DFT results

## substitutional Mo at the Al site of the Σ5 (310)[001] symmetric tilt grain boundary in CsCl-type NiAl, most energetically favourable site, 1 impurity atom per 0.78 nm²
r2SCAN meta-GGA results
r_min(Mo–Ni) measured from the solute: 2.60 angstrom
r_min(Mo–Al) measured from the solute: 2.77 angstrom
Hirshfeld-partitioned magnetic moment of solute Mo: 0.00 μ_B
Voronoi cell volume of the Mo solute: 14.0 Å³